DFT results

[HISS] O vacancy with added H and OH near the interface of amorphous SiO2 on amorphous InGaZnO4 (model 2), in the amorphous SiO2, 1.7 Å away from interface 1 (remark: one site in one model; includes a wider rearrangement of the stack; a lower structure may be missing; not checked against measurements): passivation reaction energy (negative if exothermic) exchanging atoms with H2 molecules and O2 molecules (Fermi level at mid-gap of amorphous InGaZnO4) = -3.63 eV, passivation reaction energy (negative if exothermic) from H2O (Fermi level at mid-gap of amorphous InGaZnO4) = -0.87 eV
[r2SCAN meta-GGA] regular Si-Si bond with added H and OH near the interface of nitrided SiO2 on Si(001), distance from interface 1 into the Si: 1.2 Å (remark: one site in one model; a lower structure may be missing; not checked against measurements): passivation reaction energy (negative if exothermic) exchanging atoms with H2 molecules and O2 molecules (Fermi level at mid-gap of Si) = -3.25 eV, passivation reaction energy (negative if exothermic) from H2O (Fermi level at mid-gap of Si) = -0.77 eV